r2SCAN run on monoclinic hafnia, Er atom occupying a Hf lattice site, charge -1 finished: distance from Er to O (the 5th nearest O) = 2.28 Å, stretching force constant between Er and O (the 5th nearest O) = 3.0 eV/Å², distance from Er to O (the 6th nearest O) = 2.30 Å, stretching force constant between Er and O (the 6th nearest O) = 1.7 eV/Å², distance from Er to O (the 7th nearest O) = 2.32 Å, stretching force constant between Er and O (the 7th nearest O) = 1.9 eV/Å²